Calculated properties

| Formula | Space group | Theory | Result |
|---|---|---|---|
| ScTiGe | I4/mmm | r2SCAN | average volume of scandium atoms by Bader partitioning 12.3 Å³; average volume of titanium atoms by Bader partitioning 14.2 Å³; average volume of germanium atoms by Bader partitioning 29.5 Å³ |
| LaCrO3 | R-3c | r²SCAN+U | basal-plane hole effective mass 4.7 mₑ; hole effective mass along the c axis 3.7 mₑ |
| Y₂RuGe | Amm2 | r2SCAN | V/N 22 A^3/atom |
| ordered KCaAs₀.₅P₀.₅ | P4mm | r²SCAN+rVV10 | electron density-of-states effective mass 0.31 mₑ; effective density of states at the conduction band edge at 300 K 4.3e+18 per cm³; energy difference between the first and second conduction bands 0.89 eV; hole effective mass m_p* 4.7 mₑ; hole density-of-states effective mass 6.9 mₑ; effective density of states in the valence band at 300 K 4.5e+20 per cm³ |